Task: estimate the RPBE//r2SCAN+rVV10 result for the reaction O-Zr(NEtMe)(OH)2* + H2O → O-Zr(OH)3* + HNEtMe (co-reactant's ligand exchange; following O-H* + Zr(NEtMe)4 → O-Zr(NEtMe)3* + HNEtMe and then O-Zr(NEtMe)3* + H2O → O-Zr(NEtMe)2(OH)* + HNEtMe and then O-Zr(NEtMe)2(OH)* + H2O → O-Zr(NEtMe)(OH)2* + HNEtMe; the grafted Zr is bonded to one O and one OH of the surface) on α-cristobalite SiO2(101) at a hydroxyl coverage of 4.9 nm⁻² (one OH per silanol Si) (simulation box cross-sectional area: 1.63 nm2) (remark: not checked against measurements).
Answer: adsorption energy before reaction (negative if bound) -0.08 eV, reaction energy (from the separated reactants to the separated products) -0.73 eV, reaction energy (from the separated reactants to the adsorbed products, before desorption) -0.75 eV and desorption energy of the gaseous product 0.02 eV